a regular Si-Si bond with added NH near the interface of SiO2 on relaxed Si0.25Ge0.75(001), 0.7 Å into the Si0.25Ge0.75 from interface 2
functional: HISS
remark: one site in one model; one charge is only metastable; a lower structure may be missing; its rebonding leaves an atom further out short of a bond; the same calculation in HSE06 missed its lab check
E(0/-1) − E$_V$, with E$_V$ of Si$_{0.25}$Ge$_{0.75}$: 2.64 eV
E(0/-2) − E$_V$, with E$_V$ of Si$_{0.25}$Ge$_{0.75}$: 1.96 eV
E(-1/-2) − E$_V$, with E$_V$ of Si$_{0.25}$Ge$_{0.75}$: 1.28 eV